Ta3AlC2 [P63/mmc], +1.5% uniaxial strain along [1-100] by DFT (PBEsol) => softest optical mode frequency at q = 0 (negative if unstable) 49.59 cm^-1